First-principles data

Hf(OiPr)4 adsorbed on Si(100)-(2×1), with one OH and one H on each dimer, and every OH on the same side of the row, molecularly adsorbed at 0.42 per nm² by r²SCAN+rVV10 -> E_def,surf 0.14 eV, deformation energy of the adsorbate 0.44 eV, interaction energy between the deformed adsorbate and the deformed surface -2.02 eV, E_ads,nl (nonlocal dispersion part of the adsorption energy) -0.68 eV
3-hexyne adsorbed on TiN(111), with a full layer of O in the places of the next N, molecularly adsorbed at 0.68 per nm² by r²SCAN+rVV10 (remark: an idealized termination; a bond of the surface opens) -> E_def,surf 1.47 eV, deformation energy of the adsorbate 0.07 eV, interaction energy between the deformed adsorbate and the deformed surface -2.31 eV, E_ads,nl (nonlocal dispersion part of the adsorption energy) -0.35 eV
CHF3 on defective single-layer MoS2 (unsupported), with 1 in 16 S sites of the top S layer vacant, molecularly adsorbed at 0.72 per nm² by r²SCAN+rVV10 -> E_def,surf 0.00 eV, deformation energy of the adsorbate 0.00 eV, interaction energy between the deformed adsorbate and the deformed surface -0.23 eV, E_ads,nl (nonlocal dispersion part of the adsorption energy) -0.16 eV, change in vibrational zero-point energy (ZPE) due to adsorption 0.01 eV, highest normal-mode wavenumber of the adsorbate in the harmonic approximation 3099 1/cm
iPrOH adsorbed on amorphous Si3N4 with 4.3 NH2 and 4.3 NH per nm², molecularly adsorbed at 0.86 per nm² by r²SCAN+rVV10 (remark: one small patch, and a learned potential made the glass; the surface is metastable, as it has a lower form) -> E_def,surf 0.06 eV, deformation energy of the adsorbate 0.04 eV, interaction energy between the deformed adsorbate and the deformed surface -0.97 eV, E_ads,nl (nonlocal dispersion part of the adsorption energy) -0.29 eV
H adatom on a bare RuAl(110) slab, θ = 1.00 nm⁻² by r²SCAN+rVV10 -> E_def,surf 0.03 eV, interaction energy between the deformed adsorbate and the deformed surface -3.16 eV, E_ads,nl (nonlocal dispersion part of the adsorption energy) -0.03 eV, change in vibrational zero-point energy (ZPE) due to adsorption 0.17 eV, highest normal-mode wavenumber of the adsorbate in the harmonic approximation 1192 1/cm
CO2 adsorbed on amorphous SiO2 with 4.1 Si-CH3 per nm², coverage 0.69 per nm², intact by r²SCAN+rVV10 (remark: one small patch, and a learned potential made the glass; at best metastable, as a reacted form is lower in r2SCAN+rVV10) -> E_def,surf 0.01 eV, deformation energy of the adsorbate 0.00 eV, interaction energy between the deformed adsorbate and the deformed surface -0.34 eV, E_ads,nl (nonlocal dispersion part of the adsorption energy) -0.18 eV, change in vibrational zero-point energy (ZPE) due to adsorption 0.02 eV, highest normal-mode wavenumber of the adsorbate in the harmonic approximation 2404 1/cm
GaMe3 adsorbed on aminated monoclinic HfO2(001), with 3.8 bridging NH2 and 3.8 bridging OH per nm², molecularly adsorbed at 0.95 per nm² by r²SCAN+rVV10 (remark: the surface is metastable, as it has a lower form) -> E_def,surf 0.14 eV, deformation energy of the adsorbate 0.39 eV, interaction energy between the deformed adsorbate and the deformed surface -1.62 eV, E_ads,nl (nonlocal dispersion part of the adsorption energy) -0.44 eV
XeF2 adsorbed on the clean m-ZrO2(-111) surface, molecularly adsorbed at 0.75 per nm² by r²SCAN+rVV10 (remark: at best metastable, as a reacted form is lower in r2SCAN+rVV10) -> E_def,surf 0.10 eV, deformation energy of the adsorbate 0.09 eV, interaction energy between the deformed adsorbate and the deformed surface -1.09 eV, E_ads,nl (nonlocal dispersion part of the adsorption energy) -0.25 eV, change in vibrational zero-point energy (ZPE) due to adsorption 0.02 eV, highest normal-mode wavenumber of the adsorbate in the harmonic approximation 551 1/cm
hexafluorobutadiene adsorbed on amorphous Al2O3 with 7.2 OH per nm², molecularly adsorbed at 0.90 per nm² by r²SCAN+rVV10 (remark: one small patch, and a learned potential made the glass; the surface is metastable, as it has a lower form) -> E_def,surf 0.02 eV, deformation energy of the adsorbate 0.05 eV, interaction energy between the deformed adsorbate and the deformed surface -0.95 eV, E_ads,nl (nonlocal dispersion part of the adsorption energy) -0.44 eV
TiCl4 adsorbed on Ir(111), with a quarter layer of O in fcc hollows (2×2), coverage 0.98 per nm², intact by r²SCAN+rVV10 -> E_def,surf 0.34 eV, deformation energy of the adsorbate 1.96 eV, interaction energy between the deformed adsorbate and the deformed surface -4.54 eV, E_ads,nl (nonlocal dispersion part of the adsorption energy) -0.77 eV, change in vibrational zero-point energy (ZPE) due to adsorption 0.02 eV, highest normal-mode wavenumber of the adsorbate in the harmonic approximation 484 1/cm
GaI3 adsorbed on bare Cu(111), coverage 1.14 per nm², intact by r²SCAN+rVV10 (remark: partly dissociated, with a bond stretched by over 18%; at best metastable, as a reacted form is lower in r2SCAN+rVV10) -> E_def,surf 0.05 eV, deformation energy of the adsorbate 3.27 eV, interaction energy between the deformed adsorbate and the deformed surface -6.30 eV, E_ads,nl (nonlocal dispersion part of the adsorption energy) -0.79 eV, change in vibrational zero-point energy (ZPE) due to adsorption -0.01 eV, highest normal-mode wavenumber of the adsorbate in the harmonic approximation 116 1/cm
Mo(NMe2)4 adsorbed on hydroxylated anatase TiO2(001), with 4.7 terminal OH per nm², molecularly adsorbed at 0.78 per nm² by r²SCAN+rVV10 (remark: the gap nearly closes, so it's sensitive to the cell and method; the real surface's reconstruction is left out) -> E_def,surf 2.02 eV, deformation energy of the adsorbate 2.11 eV, interaction energy between the deformed adsorbate and the deformed surface -5.55 eV, E_ads,nl (nonlocal dispersion part of the adsorption energy) -1.13 eV